| Crystal | System | Method | Remark | Lowest-energy charge state with the Fermi level at the GaN valence band edge [e] | Stable charge q at the GaN conduction-band edge Fermi level position [e] |
|---|---|---|---|---|---|
| Ga dangling bond (backed by three N) with added Cl near the interface of SiO2 on the polar faces of GaN | Ga-face GaN(0001)/SiO2, interface no. 1, 0.7 Å on the GaN side | HISS | one site in one model; shallow levels aren't counted; a lower structure may be missing; the passivant also bonds to other atoms; the passivant doesn't stay bonded at the defect; the defect moves or rebonds away from this site | 2 | 0.00 |